compound	space group	case	method	remark	result
reaction TiCpCl2* + AlH3Cl* → TiHCpCl2* + AlH2Cl* on Al-terminated γ-TiAl(110)	-	-	harmonic transition-state theory on RPBE//rev-vdW-DF2	a bond is so stretched that an adsorbate may be little more than its pieces; may include the slab's own magnetism; the barrier may be far too high, as the path may not begin at the reactant's lowest pose; further bonds break past the saddle	log10 k$_{b}$ (s⁻¹ per site, unit coverages) at 300 °C 7.4
N at a subsurface interstitial site of Rh(111)	-	1.8 N/nm², most stable site at depth ≤ 2.15 Å	rev-vdW-DF2	this method missed its lab check on pure metals	energy change on absorbing one nitrogen atom from NH$_{3}$ gas, leaving 3/2 H$_{2}$ in the gas phase (negative if energy is released) 1.69 eV; energy referenced to nitrogen adsorbed on the surface 1.36 eV
amorphous InGaZnO4 of low density (5.24 g/cm³)	-	Ga atom (bonded to 4 O at 1.82 to 1.85 Å), defect-free, quenched sample 7	LAK on r2SCAN geometries	such values missed their lab check; a learned potential made the glass; the sign means little, as η is near 1	⁷¹Ga quadrupolar coupling constant C_Q -9.1 MHz
gaseous RhCp(NH3)⁻	-	doublet, rearranged, anion of: ammine(cyclopentadienyl)rhodium	ωB97X-D3(BJ)	the ion is at best metastable	smallest Rh–C separation 2.240 Å; r(Rh-N) 2.134 Å
bare Ru(0001)	-	reaction HfCp(NMe2)3 → C11H22HfN3* + H* (by C-H scission; HfCp(NMe2)3 = (cyclopentadienyl)tris(dimethylamido)hafnium) at a full inhibitor layer of N,N-dimethylaniline (bound by PhNMe2 → C8H10N* + ½ H2; 1.9 per nm²), 1.57 nm² cell, gas at 10 Pa	transition-state theory on rev-vdW-DF2//r2SCAN+rVV10	not checked against measurements; a product has no bond to the surface, and might desorb; assumes that the H is carried off; with estimated vibrations	log10(r$_{net}$ / s⁻¹) per site at 150 °C, competing reactions neglected -14.3; log10(r$_{net}$ / s⁻¹) per site at 250 °C, competing reactions neglected -12.9; log10(r$_{net}$ / s⁻¹) per site at 350 °C, competing reactions neglected -11.9
rhombohedral antimony telluride	R$\bar{3}$m	Ge substituting for Te, Wyckoff position 6c, coordinated by 3 Sb at an average distance of 3.00 Å	r2SCAN+rVV10 with HSE06 band edges + a hydrogenic model with r2SCAN's band mass	an unsure finite-size correction; spin-orbit coupling matters here, and is left out; this method missed its lab check	(0/-) acceptor level above the valence band 0.00 eV; (0/-) acceptor level below the conduction band 0.43 eV; (-/2-) double acceptor level above the valence band 0.00 eV; (-/2-) double acceptor level below the conduction band 0.43 eV
CH2CO adsorbed on Cu(111)	-	-	r2SCAN+rVV10//rev-vdW-DF2	the same calculation in rev-vdW-DF2 missed its lab check	adsorption energy ΔE$_{ads}$ (exothermic negative) -0.55 eV; formation energy referenced to gas-phase CH$_{4}$, H$_{2}$O and H$_{2}$ 3.74 eV
Pd interstitial within a freestanding 2H-MoS$_{2}$ monolayer	-	-	r2SCAN+rVV10	the same atoms are lower as another defect; not checked against measurements	binding energy of the free neutral atom to the sheet (positive if bound) -2.44 eV
Si(110) with top-site H termination (one H per top Si atom) and 7.2 Br per nm² substituted for H	-	reaction H(surface) + HBr(g) → Br(surface) + H2(g), 1.25 nm^2 surface supercell	HSE06//r2SCAN+rVV10	r2SCAN+rVV10 missed its lab check on metals; a rebuilt layer, which a real surface needn't reach	mean reaction energy between zero coverage and this coverage -0.48 eV; average reaction energy from 4.8 per nm² to this coverage -0.28 eV
tetragonal (P42/nmc) Hf0.5Zr0.5O2 with Nd on 12.5% of the cation sites and compensating vacancies on 3.12% of the O sites	-	stress-free, one quasi-random Hf14Zr14Nd4O62 cell	GGA-PBEsol	not checked against measurements; the tetragonal cell is distorted, and is tetragonal only on average	average high-frequency dielectric constant ε$_{∞}$ 5.28
aqueous GeCl(OH)$_{2}$-OGeH$_{3}$ + HF + H$_{3}$O⁺ reaction (Ge–O cleavage, GeO$_{2}$ cluster model)	-	associative mechanism, 3 additional explicit waters, preformed etchant complex at 1 mol/L	ωB97M-V/C-PCM//B3LYP-D4	this method missed its lab check; the change with temperature is unreliable	log10 of the per-bond transition state theory rate in s⁻¹ at 80 °C with 1 M preformed etchant complex 3.8
amorphous In-Zn oxide (In:Zn = 1:5)	-	O atom (neighbours In at 2.18 Å (which has 6 O), Zn at 2.18 Å (4 O), Zn at 2.20 Å (5 O), In at 2.31 Å (5 O), In at 2.34 Å (6 O); H at 2.30 Å; 2.3 Å from the defect) at interstitial H (charge 0; as H on metal; nearest metals Zn at 1.7 Å, Zn at 2.2 Å, Zn at 2.6 Å, In at 2.6 Å and Zn at 2.6 Å)	LAK on r2SCAN geometries	a learned potential made the glass; this form is never the stable one in HSE06	site-projected s spin magnetisation (PAW sphere) 0.006 electrons; p-orbital spin population in the atom's PAW sphere 0.126 electrons